{"compound": "Co at the Σ5 (210)[001] symmetric tilt grain boundary in fcc Ir", "system": "substituting for Ir, 6.05 solute atoms per nm²", "method": "r²SCAN + Landauer transport", "remark": "this method missed its lab check on pure metals' clean boundaries; the functionals differ widely on the added resistance; what a magnetic solute adds depends strongly on the functional; may not be converged", "RA_doped − RA_clean [fΩ m²]": 0.335, "RA [fΩ m²]": 0.791, "mean reflection coefficient for electrons [%]": 61.9, "G/A (Landauer) [×10¹⁵ S/m²]": 0.7823}
{"compound": "CH3NH* → CH2NH* + H* on W(110)", "method": "harmonic transition-state theory on r²SCAN+rVV10//rev-vdW-DF2", "remark": "the same calculation in rev-vdW-DF2 missed its lab check on barriers", "200 °C forward rate constant, log10(k/s⁻¹)": 7.5, "300 °C forward rate constant, log10(k/s⁻¹)": 8.4, "400 °C forward rate constant, log10(k/s⁻¹)": 9.0, "lg(k_rev/s⁻¹) at 300 °C, site-normalised, unit coverages": -0.6}
{"compound": "bare Ta(110) surface", "system": "ordered monolayer of the phosphonic acid C4H11O3P (R-PO(OH)2 → RPO3H* + ½ H2, R = butyl), coverage 3.72 molecules nm⁻², 2 per surface cell", "method": "BEEF-vdW on rev-vdW-DF2 geometries", "remark": "not checked against measurements", "monolayer formation energy per molecule from the uncoated substrate and the vapor (negative values favorable) [eV]": -2.77, "work function of the surface without the monolayer [eV]": 5.00}
{"compound": "free pair of neutral strontium and antimony atoms", "system": "head-on approach along the lowest potential curve found, at the stated c.m. energy", "method": "scalar-relativistic Hartree-Fock", "remark": "not checked against measurements", "distance of closest approach at 1000 eV [angstrom]": 0.698, "distance of closest approach at 3000 eV [angstrom]": 0.4896}